amorphous Al74Si26 oxide; DFT-r2SCAN (remark: a learned potential made the glass); formation energy: -3.051 eV per atom
amorphous Si45Ta33Al22 oxide; DFT-r2SCAN (remark: a learned potential made the glass); formation energy: -2.950 eV per atom
a-Se₅₁.₅As₃₃S₁₀.₅Ge₅; r2SCAN+D3 (remark: a learned potential made the glass); formation energy: -0.068 eV per atom
a-Se₇₁Si₁₆As₁₃; r2SCAN+D3 (remark: a learned potential made the glass); formation energy: -0.191 eV per atom
a-SiO₂-Ta₂O₅-Y₂O₃ (29.7 mol% Ta₂O₅ and 8.3 mol% Y₂O₃, balance SiO₂); DFT-r2SCAN (remark: a learned potential made the glass); formation energy: -3.017 eV per atom
a-Se₃₇.₆Ge₃₄Si₁₉Te₉.₄; r2SCAN+D3 (remark: a learned potential made the glass); formation energy: -0.108 eV per atom
a-Si₀.₈₆La₀.₁₄O₁.₂N₀.₄₉; DFT-r2SCAN (remark: a learned potential made the glass); formation energy: -2.414 eV per atom
amorphous Si57Sr26Mg17 oxide; DFT-r2SCAN (remark: a learned potential made the glass); formation energy: -3.047 eV per atom
a-Se₅₅.₁Sb₂₅Te₁₂.₉Si₇; r2SCAN+D3 (remark: a learned potential made the glass); formation energy: -0.175 eV per atom
a-Si₀.₇₈Sc₀.₂₂O₁.₆₅N₀.₁₆; DFT-r2SCAN (remark: a learned potential made the glass); formation energy: -2.858 eV per atom
amorphous Si87Al13 oxynitride with 29% N; DFT-r2SCAN (remark: a learned potential made the glass); formation energy: -2.300 eV per atom
a-Si₀.₇₂Sc₀.₂₈O₁.₁₇N₀.₄₆; DFT-r2SCAN (remark: a learned potential made the glass); formation energy: -2.527 eV per atom
a-SiO₂-Al₂O₃-Sc₂O₃ (24.3 mol% Al₂O₃ and 7.2 mol% Sc₂O₃, balance SiO₂); DFT-r2SCAN (remark: a learned potential made the glass); formation energy: -3.040 eV per atom
a-Se₆₃.₉Sb₂₃S₇.₁Si₆; r2SCAN+D3 (remark: a learned potential made the glass); formation energy: -0.163 eV per atom
a-Se₅₉Ge₃₂Ga₉; r2SCAN+D3 (remark: a learned potential made the glass); formation energy: -0.265 eV per atom
amorphous Y₂O₃-doped SiO₂ (22.7 mol% Y₂O₃); DFT-r2SCAN (remark: a learned potential made the glass); formation energy: -3.222 eV per atom
a-SiO₂-SrO-MgO (26 mol% SrO and 25 mol% MgO, balance SiO₂); DFT-r2SCAN (remark: a learned potential made the glass); formation energy: -3.050 eV per atom
a-Si₀.₆₆Mg₀.₃₄O₁.₄₇N₀.₁₃; DFT-r2SCAN (remark: a learned potential made the glass); formation energy: -2.741 eV per atom
a-Te₇₇Ge₁₅Ga₈; r2SCAN+D3 (remark: a learned potential made the glass); formation energy: 0.003 eV per atom
a-S₆₆.₆Sb₁₆Si₁₀Te₇.₄; r2SCAN+D3 (remark: a learned potential made the glass); formation energy: -0.242 eV per atom
a-Te₇₀Si₁₈Ga₁₂; r2SCAN+D3 (remark: a learned potential made the glass); formation energy: -0.063 eV per atom
amorphous La₂O₃-doped SiO₂ (14.9 mol% La₂O₃); DFT-r2SCAN (remark: a learned potential made the glass); formation energy: -3.131 eV per atom
a-Sr₀.₅₁Si₀.₃₉Sc₀.₁O₀.₈₄N₀.₄; DFT-r2SCAN (remark: a learned potential made the glass); formation energy: -2.537 eV per atom
a-Se₃₃.₆Ge₂₆Te₂₄.₄Sb₁₀As₆; r2SCAN+D3 (remark: a learned potential made the glass); formation energy: -0.067 eV per atom